With HSE06+rVV10 on r2SCAN+rVV10 geometries, we obtain for one Co atom on free-standing pristine monolayer WSe$_2$ in the 1H phase, under 4% biaxial tension (remark: the same calculation in r2SCAN+rVV10 missed its lab check) a depth of the deepest binding site below the free-atom energy (positive if bound) of 1.77 eV and an E$_{TS}$ (through-sheet penetration, free atom = 0) of -0.55 eV.
With PBEsol on rescaled r2SCAN geometries, we obtain for the O_i–O_i defect pair in cubic Rh (Fm$\bar{3}$m, cubic) (supercell, N$_{sites}$ = 108) (remark: not checked against measurements; the interaction reaches far, so further shells and periodic images may matter) an E$_b$ of the most stable configuration found (E$_b$ > 0 for attraction) of 0.294 eV.
With PBEsol on rescaled r2SCAN geometries, we obtain for the Si_Cu-O_i pair in cubic Cu (Fm$\bar{3}$m, cubic) (supercell, N$_{sites}$ = 108) (remark: not checked against measurements) an E$_b$ of the most stable configuration found (E$_b$ > 0 for attraction) of 0.646 eV.
Calculations on Cr single atom + V_Se(top) in free-standing GaSe monolayer with HSE06+rVV10 on r2SCAN+rVV10 geometries (remark: the same calculation in r2SCAN+rVV10 missed its lab check) yield a depth of the deepest binding site below the free-atom energy (positive if bound) of 2.53 eV and a most favorable site energy, adatom on the perfect sheet as reference of -1.81 eV.
With HSE06+rVV10 on r2SCAN+rVV10 geometries, we obtain for isolated Ti atom on substrate-free 1T-TiS$_2$ single layer with a cross-layer S vacancy pair on nearest-neighbour top and bottom sites (remark: the same calculation in r2SCAN+rVV10 missed its lab check; includes a lasting relaxation of the sheet; the empty opening is metastable) a depth of the deepest binding site below the free-atom energy (positive if bound) of 5.03 eV, an E$_{TS}$ (through-sheet penetration, free atom = 0) of -4.04 eV, a most favorable site energy, adatom on the perfect sheet as reference of -0.20 eV and a ΔE$_{TS}$ for passing through the sheet (ref. adatom on pristine sheet) of 0.79 eV.
Calculations on one Sn atom on free-standing monolayer 1H-WS2 with one S vacancy in the upper face with r2SCAN+rVV10 (remark: this method missed its lab check) yield a depth of the deepest binding site below the free-atom energy (positive if bound) of 3.09 eV, an E$_{TS}$ (through-sheet penetration, free atom = 0) of 5.09 eV, a lowest-energy-site energy with respect to bulk tin of 0.30 eV, a formation energy of the pass-through transition state, referenced to bulk Sn of 8.48 eV, a most favorable site energy, adatom on the perfect sheet as reference of -2.07 eV and a ΔE$_{TS}$ for passing through the sheet (ref. adatom on pristine sheet) of 6.10 eV.
With RPBE on r2SCAN+rVV10 geometries, we obtain for Co single atom on pristine 1H-phase MoTe$_2$ monolayer, free-standing (remark: the same calculation in r2SCAN+rVV10 missed its lab check) a depth of the deepest binding site below the free-atom energy (positive if bound) of 2.92 eV and an E$_{TS}$ (through-sheet penetration, free atom = 0) of -0.84 eV.
With r2SCAN+rVV10, we obtain for one Y adatom on unsupported graphene with a hexagonal hexavacancy, one whole carbon ring taken out (remark: this method missed its lab check) a depth of the deepest binding site below the free-atom energy (positive if bound) of 10.00 eV, a lowest-energy-site energy with respect to bulk yttrium of -5.67 eV and a most favorable site energy, adatom on the perfect sheet as reference of -8.26 eV.
Calculations on a single Mo atom on unsupported pristine monolayer hexagonal BN at 2% equibiaxial tensile strain with rev-vdW-DF2 on r2SCAN+rVV10 geometries (remark: the same calculation in r2SCAN+rVV10 missed its lab check) yield a depth of the deepest binding site below the free-atom energy (positive if bound) of 0.27 eV and an E$_{TS}$ (through-sheet penetration, free atom = 0) of 4.26 eV.
Calculations on Ca adatom on free-standing DV-graphene with RPBE on r2SCAN+rVV10 geometries (remark: the same calculation in r2SCAN+rVV10 missed its lab check) yield a depth of the deepest binding site below the free-atom energy (positive if bound) of 2.31 eV, an E$_{TS}$ (through-sheet penetration, free atom = 0) of 1.20 eV, a most favorable site energy, adatom on the perfect sheet as reference of -1.96 eV and a ΔE$_{TS}$ for passing through the sheet (ref. adatom on pristine sheet) of 1.55 eV.
Calculations on one Nb atom on free-standing monolayer 1H-NbS2 with one S vacancy in the upper face with rev-vdW-DF2 (remark: the same calculation in r2SCAN+rVV10 missed its lab check) yield a depth of the deepest binding site below the free-atom energy (positive if bound) of 6.83 eV, an E$_{TS}$ (through-sheet penetration, free atom = 0) of -5.11 eV, a lowest-energy-site energy with respect to bulk niobium of 0.52 eV, a formation energy of the pass-through transition state, referenced to bulk Nb of 2.23 eV, a most favorable site energy, adatom on the perfect sheet as reference of 0.60 eV and a ΔE$_{TS}$ for passing through the sheet (ref. adatom on pristine sheet) of 2.31 eV.
Calculations on the Mo_Al-N_i pair in cubic Al (Fm$\bar{3}$m, cubic) (108-site supercell, pair separation 3.50 Å, 2 common host neighbors, N coordinated by 4 Al) with r²SCAN (remark: not checked against measurements; the interaction reaches far, so further shells and periodic images may matter; may not be converged with the k-mesh) yield a binding energy E$_b$ (positive values indicate an attractive interaction) of -0.124 eV.